Computed values

- Ta3Mo2 [No. 166]: HSE03 near-Fermi-level density of states (DOS, window half-width ≈ 0.4 eV) 0.664 states/eV per atom
- CrCo5As [P4/mmm]: MS0 (remark: doubtful) near-Fermi-level density of states (DOS, window half-width ≈ 0.4 eV) 0.637 states/eV per atom, degree of spin polarisation around EF -10.31 %, maximum site-projected spin moment 2.426 μ_B
- W2B [No. 140], P_B, site fraction 1/8: r²SCAN+SOC near-Fermi-level density of states (DOS, window half-width ≈ 0.4 eV) 0.503 states/eV per atom
- Fe5Si3 [No. 229], Mn_Fe (next to 8 Fe), 10% Mn-doped: r2SCAN meta-GGA near-Fermi-level density of states (DOS, window half-width ≈ 0.4 eV) 0.367 states/eV per atom, degree of spin polarisation around EF 90.23 %, total magnetic moment per cell 7 μ_B, maximum site-projected spin moment 2.870 μ_B
- TiIr4Zn2Ga [No. 123], Nb_Ti, site fraction 1/4: DFT (PBEsol) near-Fermi-level density of states (DOS, window half-width ≈ 0.4 eV) 0.187 states/eV per atom
- Ir4Zn3Si [No. 139], neutral Ir_Zn (14-fold site), supercell size: 32 atoms: DFT (PBEsol) near-Fermi-level density of states (DOS, window half-width ≈ 0.4 eV) 0.350 states/eV per atom
- MoFe3Ir12 [No. 123], Ni_Ir (site 4 of 5), 8.33% Ni-doped: DFT (PBEsol) (remark: not the ground state) near-Fermi-level density of states (DOS, window half-width ≈ 0.4 eV) 1.113 states/eV per atom, degree of spin polarisation around EF 9.32 %, total magnetic moment per cell 9.416 μ_B, maximum site-projected spin moment 2.743 μ_B
- Ru6CoAg [No. 123]: r2SCAN meta-GGA near-Fermi-level density of states (DOS, window half-width ≈ 0.4 eV) 1.234 states/eV per atom
- LaPdGa [No. 187]: HSE06 hybrid DFT near-Fermi-level density of states (DOS, window half-width ≈ 0.4 eV) 0.613 states/eV per atom
- Hf6PtGe2 [No. 157]: HSE06 hybrid DFT near-Fermi-level density of states (DOS, window half-width ≈ 0.4 eV) 0.609 states/eV per atom
- Nb2AlC MAX phase [No. 194], Ag_Al, 25% Ag-doped: vdW-DF3-opt1 near-Fermi-level density of states (DOS, window half-width ≈ 0.4 eV) 0.418 states/eV per atom
- Pd3NiCu2 [No. 123], neutral V_Pd (next to 4 Cu and 4 Ni), supercell size: 24 atoms: DFT (PBEsol) near-Fermi-level density of states (DOS, window half-width ≈ 0.4 eV) 1.104 states/eV per atom, degree of spin polarisation around EF -38.93 %, total magnetic moment per cell 5.033 μ_B, maximum site-projected spin moment 0.903 μ_B
- TaRhNiZn [No. 119]: HSE06 hybrid DFT (remark: doubtful: the average over energy may be far from the value at the Fermi level itself, and can even change the other way) near-Fermi-level density of states (DOS, window half-width ≈ 0.4 eV) 0.285 states/eV per atom
- TiZr2TaSe8 [C2/m], neutral Se vacancy (site 4 of 4), 24-atom cell: rVV10 near-Fermi-level density of states (DOS, window half-width ≈ 0.4 eV) 0.588 states/eV per atom
- Zr4Ru7Ge6 [No. 229], neutral Ru_Ge, supercell size: 34 atoms: DFT (PBEsol) near-Fermi-level density of states (DOS, window half-width ≈ 0.4 eV) 0.602 states/eV per atom
- Mg2Ir5CuB2 [No. 127]: r2SCAN meta-GGA (remark: doubtful) near-Fermi-level density of states (DOS, window half-width ≈ 0.4 eV) 0.452 states/eV per atom
- Al8Si [No. 139], Cd_Al (next to 10 Al and 2 Si), site fraction 1/64: r²SCAN+SOC near-Fermi-level density of states (DOS, window half-width ≈ 0.4 eV) 0.380 states/eV per atom
- La2FeNiGe4 [No. 38], neutral Ni_Fe, supercell size: 32 atoms: r²SCAN+rVV10 near-Fermi-level density of states (DOS, window half-width ≈ 0.4 eV) 0.477 states/eV per atom, degree of spin polarisation around EF -16.12 %, total magnetic moment per cell 7.532 μ_B, maximum site-projected spin moment 2.592 μ_B
- MgTi2Pd9 [No. 123]: rMS-RPBEl near-Fermi-level density of states (DOS, window half-width ≈ 0.4 eV) 0.620 states/eV per atom
- TiPdGe [No. 157], Ru_Pd, site fraction 1/9: rev-vdW-DF2 (remark: doubtful: the average over energy may be far from the value at the Fermi level itself, and can even change the other way) near-Fermi-level density of states (DOS, window half-width ≈ 0.4 eV) 0.661 states/eV per atom
- CoTe [P4/nmm]: DFT-LDA near-Fermi-level density of states (DOS, window half-width ≈ 0.4 eV) 0.965 states/eV per atom
- Ir3Cu [No. 123], Rh_Ir (next to 12 Ir), 8.33% Rh-doped: SOGGA near-Fermi-level density of states (DOS, window half-width ≈ 0.4 eV) 0.836 states/eV per atom
- BaYCu2Ge2 [No. 164], neutral Cu_Ge, supercell size: 24 atoms: DFT (PBEsol) near-Fermi-level density of states (DOS, window half-width ≈ 0.4 eV) 0.442 states/eV per atom
- YZnGa [No. 186]: r2SCAN meta-GGA near-Fermi-level density of states (DOS, window half-width ≈ 0.4 eV) 0.196 states/eV per atom